Computed values

formula, symmetry, case, theory, result
Pd2Si, Fm-3m, -, optB86b-vdW, frequency of the lowest Γ-point optical mode (negative values denote imaginary frequencies) 186.4 cm⁻¹
Nb3WTe2S2Se4, Pm, -, r2SCAN+rVV10, mean atomic volume 22.7 Å³/atom
AgNiSn6, R-3, -, r2SCAN meta-GGA, ΔE_f 0.10 eV per atom
Ge6SSe2Te3, C2/m, pressurized to 1.5 GPa, r2SCAN meta-GGA, theoretical band-gap energy 0.16 eV